Formula & Case & Method & Remark & Result \\
\hline
α-cristobalite SiO$_{2}$(101) with 4.9 Q3 silanols (single Si-OH) per nm² & reaction O-VO(OiPr)2* + H2O → O-VO(OH)(OiPr)* + iPrOH (co-reactant's ligand exchange; following O-H* + VO(OiPr)3 → O-VO(OiPr)2* + iPrOH; the grafted V is bonded to one O of the surface), 1.63 nm² simulation cell & transition-state theory on rev-vdW-DF2//r²SCAN+rVV10 & r2SCAN+rVV10 missed its lab check on barriers; the products lie above the transition state; the reference surface relaxed to a lower form & log10 of the rate constant of crossing the barrier in s⁻¹ (from the adsorbed state, 300 °C) 6.1; log10 of the rate constant of crossing the barrier in s⁻¹ (from the adsorbed state, 400 °C) 6.9 \\
bare β-Si3N4(0001) & reaction SiH3* → SiH2* + H* (further dissociation; following SiH3(NiPr2) → SiH3* + NiPr2*; the grafted Si is bonded to one N of the surface), 1.50 nm² cell & transition-state theory on RPBE//r²SCAN+rVV10 & not checked against measurements & log10 of the rate constant of crossing the barrier in s⁻¹ (100 °C) 5.9; log10 of the rate constant of crossing the barrier in s⁻¹ (200 °C) 7.2; log10 of the rate constant of crossing the barrier in s⁻¹ (300 °C) 8.1; log10 of the rate constant of crossing the barrier in s⁻¹ (400 °C) 8.6 \\